Calculated properties

crystal & system & theory & remark & ¹⁷O quadrupole coupling constant (C_Q) [MHz] \\
\hline
InGaZnO₄ in the amorphous state & O atom (bonded to 1 In and 2 Zn at 1.89 to 2.11 Å), pristine structure from quench run 4 & HSE06 on r2SCAN geometries & such values missed their lab check; a learned potential made the glass & 5.05 \\